DFT results

r²SCAN+D3(BJ)-ATM predicts that a (100) slab of Hg$_3$ZnTe$_4$ in No. 121 (12.8 Å film) (remark: doubtful: it includes the strain energy of another functional's geometry) has a γ$_{surf}$ of 0.5 J m-2.